At the r²SCAN+rVV10 level, the reaction H2O(g) + CH3* → OH* + CH4(g) (exchange with a surface group; the molecule's H atom bonds to the surface group's C atom, and the rest of the molecule stays on the surface) at a surface Ga atom on otherwise clean GaN(11-20) (a neighbouring N bears H, 1.14 nm² cell) (remark: the saddle covers only part of the step; charges from the smooth valence density) shows a Bader charge Q_B (reacting Ga, TS) of 1.60 e, a Bader charge Q_B (reacting C, TS) of -0.50 e, a Bader charge Q_B (reacting O, TS) of -1.27 e and a Bader charge Q_B (reacting H, TS) of 0.41 e.